## (101) face of alpha-cristobalite SiO2 carrying 4.9 hydroxyls per square nanometre as single silanols, V atom (in ClHO2V; bonded to 2 O and Cl, and to O of the surface) of the adsorbed product of the step O-VOCl2* + H2O → O-VOCl(OH)* + HCl (earlier: VOCl3 binds at O-H and loses Cl as HCl), θ = 0.61 nm⁻²
HSE06 ΔSCF on r²SCAN+rVV10 geometries results
remark: not checked against measurements; the product may have lower forms; less sure, as electrons probably drifted into a level that the hole pulls down; less sure for a transition metal in a compound
ΔE_b(V 2p3/2) relative to the V site with bonds to O and 3 Cl in an isolated VOCl3 molecule: -0.77 eV